NaCaInBr4 (Imma); r2SCAN+rVV10 shifted to the HSE06 gap; refractive index along the a axis at 589 nm 1.97; index of refraction for b-polarized light (589 nm) 1.96; real part of the refractive index for E ∥ c at 589 nm 1.95
C14H16B2F4N4 (P21/c); HSE06; calculated E_g (direct) 2.52 eV; calculated energy gap including spin-orbit interaction 2.45 eV